Calculated properties

When CdSb-type ZnSb (+2% uniaxial deformation along [100], cell otherwise fixed) is calculated with MACE-MPA-0+D3(BJ) (machine-learned potential), the strain energy Es is 2.435 meV per atom and the applied uniaxial stress (σ > 0 for tension) is 1.592 GPa. We ran SevenNet-l3i5 (machine-learned potential) on trigonal Ba2SrO3 [No. 164] (remark: without LO-TO splitting) and found that its highest phonon wavenumber at q = 0 (without LO–TO splitting) is 378 cm⁻¹. When monoclinic ordered PtNiGe0.5Si1.5 [No. 6] is calculated with GGA-PBEsol, the min. Ni–1NN distance is 2.284 Å and the distance from Ni to its farthest first-shell neighbor is 2.929 Å. We ran r2SCAN meta-GGA on MgCdZnO3 [P21] and found that its formation energy is -1.91 eV per atom. When monoclinic ordered Sn0.2Si0.8C [No. 8] is calculated with optB88-vdW, the CBM effective mass is 0.29 m_e. When Hf2N2O [Cmc21] is calculated with vdW-DF, the CBM effective mass is 0.89 m_e. We ran PET-OMAD-S (machine-learned potential) on tetragonal ScBiO2Te [No. 107] (biaxially strained by -1% in the (110) plane) and found that its lowest optical-branch frequency at the BZ center (negative for an imaginary mode) is 73.08 cm⁻¹. We ran GGA-PBEsol on orthorhombic ordered MoGe0.5Si1.5 [No. 38] and found that its average volume per atom is 13.7 Å^3/atom.